DFT results

We ran r2SCAN+rVV10 on the reaction Si-H + HCl → Si-Cl + H2 of one molecule with one Si-H bond in a-SiCN:H (39 at.% H, Si₃₆N₂₂C₂₈H₅₄) (at one 1.49 Å bond picked for a low transition state, with the attacked Si bonded to 1 H, 1 N and 2 C, and the leaving H to 1 Si, with the molecule beside it, before it reacts) (remark: the glass is a bond-switching model) and found that its Si–H distance (attacked atom to leaving atom) is 1.51 Å, its Si–Cl distance (attacked atom to the molecule's Cl) is 3.88 Å, its distance d(Cl–H) between the molecule's Cl and the H being transferred is 1.31 Å and its distance between the leaving H and the transferred H is 1.51 Å.
When the reaction Si-H + H2O → Si-OH + H2 of one molecule with one Si-H bond in a-SiCN:H (21 at.% H, Si₄₆N₃₂C₂₆H₂₈) (at one 1.46 Å bond picked as typical, with the attacked Si bonded to 1 H and 3 N, and the leaving H to 1 Si, with the molecule beside it, before it reacts) is calculated with r2SCAN+rVV10 (remark: the glass is a bond-switching model; other bonds change too), the Si–H distance (attacked atom to leaving atom) is 1.46 Å, the Si–O distance (attacked atom to the molecule's O) is 3.71 Å, the distance d(O–H) between the molecule's O and the H being transferred is 0.99 Å and the distance between the leaving H and the transferred H is 2.12 Å.
When the reaction Si-H + NH3 → Si-NH2 + H2 of one molecule with one Si-H bond in Si₄₄N₆₂H₂₆ model of a-SiN:H with 20% hydrogen content (at one 1.48 Å bond picked for a low transition state, with the attacked Si bonded to H at 1.48, N at 1.72, N at 1.73 and N at 1.75 Å, and the leaving H to 1 Si, with the molecule beside it, before it reacts) is calculated with r2SCAN+rVV10 (remark: the glass is a bond-switching model), the Si–H distance (attacked atom to leaving atom) is 1.53 Å, the Si–N distance (attacked atom to the molecule's N) is 2.02 Å, the distance d(N–H) between the molecule's N and the H being transferred is 1.02 Å and the distance between the leaving H and the transferred H is 2.16 Å.
We ran r2SCAN+rVV10 on the reaction Si-H + H2 → Si-H + H2 of one molecule with one Si-H bond in amorphous hydrogenated silicon with 10 at.% hydrogen content (simulated as H₁₂Si₁₀₈) (at one 1.49 Å bond picked for a low transition state, with the attacked Si bonded to 2 H and 2 Si, and the leaving H to 1 Si, with the molecule beside it, before it reacts) (remark: a learned potential made the glass) and found that its Si–H distance (attacked atom to leaving atom) is 1.49 Å, its distance from the molecule-derived attacking H to the attacked Si site is 5.28 Å, its H···H distance (attacking atom of the molecule to transferred atom) is 0.75 Å and its distance between the leaving H and the transferred H is 4.99 Å.
We ran r2SCAN+rVV10 on the reaction Si-H + H2 → Si-H + H2 of one molecule with one Si-H bond in amorphous SiC:H dielectric whose H atomic fraction is 42% (represented by Si₄₀C₄₄H₆₀) (at one 1.49 Å bond picked for a low transition state, with the attacked Si bonded to 1 H and 3 C, and the leaving H to 1 Si, with the molecule beside it, before it reacts) (remark: the glass is a bond-switching model) and found that its Si–H distance (attacked atom to leaving atom) is 1.49 Å, its distance from the molecule-derived attacking H to the attacked Si site is 3.29 Å, its H···H distance (attacking atom of the molecule to transferred atom) is 0.75 Å and its distance between the leaving H and the transferred H is 2.18 Å.
We ran r2SCAN+rVV10 on the reaction Si-H + H2O → Si-OH + H2 of one molecule with one Si-H bond in hydrogenated silicon-rich silicon nitride (SRN, a-SiN:H, H atomic fraction 13%) represented by Si₅₂N₅₆H₁₆ (at one 1.49 Å bond picked as typical, with the attacked Si bonded to 1 H, 1 N and 2 Si, and the leaving H to 1 Si, with the molecule beside it, before it reacts) (remark: the glass is a bond-switching model) and found that its Si–H distance (attacked atom to leaving atom) is 1.49 Å, its Si–O distance (attacked atom to the molecule's O) is 4.91 Å, its distance d(O–H) between the molecule's O and the H being transferred is 0.98 Å and its distance between the leaving H and the transferred H is 3.99 Å.